DFT results

unsupported (001) nanosheet comprising 6 cationic layers of t-HfO₂ (P42/nmc), hkl in the 3.6 × 3.6 × 5.2 Å cell setting, 1 H₂O/25 Å² adsorbed on each face / PBEsol on r²SCAN+rVV10 geometries (remark: not checked against measurements) / energy of the crystal that it was cut from relative to the bulk monoclinic (P21/c) phase 134.8 meV per cation
InGaZnO4 [P2/m], N on O's site, with its cations ordered, on the O site with 2 Ga + 2 Zn neighbours at a mean 1.99 Å, net spin 1 μB at charge +2 and 2 μB at charge +1, in a metastable form at charge +1 / r2SCAN (remark: one charge is never the lowest (negative U); a lower electronic state was found; one charge would lose its carrier to a band; from an extrapolated curve; such values missed their lab check) / relaxation energy (charge +1, from the geometry of charge +2) 0.61 eV / Huang Rhys factor (charge +1, from the geometry of charge +2) 30
amorphous indium gallium zinc oxide with an atomic ratio of In:Ga:Zn = 5:1:6, O atom (bonded to 1 In, 1 Ga and 2 Zn; to 1 Ga and 2 Zn without the defect; 2.44 Å from the defect) at interstitial H (charge -1; as H on metal; nearest metals Ga at 1.6 Å, Ga at 2.4 Å, Zn at 2.4 Å, Zn at 2.9 Å and In at 3.2 Å) / r2SCAN (remark: such values missed their lab check; a learned potential made the glass; usually not the lowest form at this charge) / quadrupole coupling C_Q of ¹⁷O -3.38 MHz / field-gradient asymmetry η 0.49
gaseous Ge(OH)2, name: dihydroxogermanium / binary-encounter-Bethe (BEB) theory on Hartree-Fock orbitals with an ωB97M-V threshold (remark: not checked against measurements) / total electron-impact ionization cross section at 12 eV 0.239 Å² / total electron-impact ionization cross section at 15 eV 0.782 Å² / total electron-impact ionization cross section at 20 eV 2.10 Å² / total electron-impact ionization cross section at 30 eV 4.18 Å² / total electron-impact ionization cross section at 50 eV 5.98 Å² / total electron-impact ionization cross section at 70 eV 6.48 Å²
Pca2₁ ZrO₂ with Lu on 12.5% and Ta on 12.5% of the cation sites, zero stress, one Zr₂₄Lu₄Ta₄O₆₄ special quasirandom structure (SQS) / HSE06 on r²SCAN+rVV10 geometries (remark: not checked against measurements) / calculated band gap (counting any defect levels) 5.17 eV
reaction [Au(H₂O)₄]³⁺ + C₆H₄N₃⁻ ⇌ [Au(C₆H₅N₃)(OH)(H₂O)₂]²⁺ + H₂O in aqueous solution, ligand, in any protonation state: benzotriazole / r²SCAN-D4/SMD//B3LYP-D4 with no outer waters (remark: the same calculation in ωB97M-V/SMD missed its lab check; the method's mean absolute error on like measurements is 8.8 log units) / log10 of the binding constant at 25 °C 44.2
cubic diamond (C), substitutional S, in the q = +2 charge state / r2SCAN / displacement of S from the lattice site 0.00 Å
diamond cubic Si [Fd-3m], interstitial Si neighboring substitutional Sn, μ_tot(q = +2) = 0 μB, μ_tot(q = +1) = 1 μB / HSE06 (remark: one charge is never the lowest (negative U); from an extrapolated curve; such barriers missed their lab check, and real ones can be far lower) / Marcus capture barrier (electron capture at charge +2) 0.04 eV / Marcus capture barrier (hole capture at charge +1) 0.29 eV
gaseous HfCpMe2, name: (cyclopentadienyl)dimethylhafnium / binary-encounter-Bethe (BEB) theory on Hartree-Fock orbitals with an ωB97M-V threshold (remark: not checked against measurements; Hartree-Fock's electronic state may differ from DFT's) / total electron-impact ionization cross section at 8 eV 0.444 Å² / total electron-impact ionization cross section at 10 eV 1.07 Å² / total electron-impact ionization cross section at 12 eV 2.49 Å² / total electron-impact ionization cross section at 15 eV 4.77 Å² / total electron-impact ionization cross section at 20 eV 9.52 Å² / total electron-impact ionization cross section at 30 eV 16.0 Å²
a single C adatom on W(100) / r²SCAN+rVV10 (remark: the slab's magnetism may be an artefact) / distance to the nearest W atom (at its lowest site) 2.17 Å / height above the clean surface's outermost atom (at its lowest site) 0.59 Å / Bader charge (at its lowest site) -1.54 e / magnitude of its Hirshfeld spin moment (at its lowest site) 0.00 μB
clean Ru(0001), ordered monolayer of the thiol C2H6S (R-SH → RS* + ½ H2, R = ethyl), grafting density 5.29 molecules/nm², 1 per simulation cell / rev-vdW-DF2 / mean number of bonds to the surface 3 per molecule / mean bond length from the molecule's S to the surface's Ru 2.34 Å
Al [Fm-3m], unsupported 1.15-nm-thick nanosheet with (111) faces, made, slab of 5 atomic layers, ordered H adlayer (7.3 atoms/nm²) on the top surface / RPBE on rescaled r²SCAN geometries (remark: this method missed its lab check on elements' work functions) / work function (mean of the top and bottom faces) 3.92 eV
amorphous SiO₂ film surface with an areal OH density of 4.1/nm², bis(ethylcyclopentadienyl)ruthenium adsorbed on a full inhibitor layer of hexamethyldisilazane (bound by SiMe3(NHSiMe3) + H* → SiC3H9* + SiC3H11N; 2.8 per nm²), less one molecule per cell,, 1.45 nm² supercell / ωB97M-V//r²SCAN+rVV10 (remark: not checked against measurements; one patch of a glass that a learned potential made; the slab has a lower form) / molecular adsorption energy (negative if bound) -0.83 eV
the reaction CH3Cl* → CH3* + Cl* on Si-terminated PtSi(011) (axes b < a < c) / optB88-vdW//rev-vdW-DF2 (remark: not checked against measurements) / reaction energy (each species adsorbed separately) -2.63 eV
beta-Si₃N₄, C substituting for Si neighboring C substituting for N, charge -1, Cs symmetry, atom: the other of the defect's two C, with 1 C and 2 Si as neighbours / r2SCAN (remark: further local modes may be missing) / single-atom (Einstein) wavenumber (stiffest axis, with all other atoms held) 1169 cm-1 / single-atom (Einstein) wavenumber (middle axis, with all other atoms held) 898 cm-1 / single-atom (Einstein) wavenumber (softest axis, with all other atoms held) 479 cm-1
gas-phase reaction SiH3OCH(CH3)2 → CH3C(CH3)O + SiH4 / ωB97M(2)//PBE0-D3(BJ) (remark: the same calculation in ωB97M-V missed its lab check on main-group barriers) / activation enthalpy at 298 K (one step) 283.1 kJ/mol